Computed values

- Ru3Nb2Ti3 (Cmmm): vdW-DF-cx density of states within about 0.2 eV of the Fermi level 0.727 states/eV per atom
- Cu6GeO8 (Fm-3m), 6 GPa: optB88-vdW calculated band gap 0.00 eV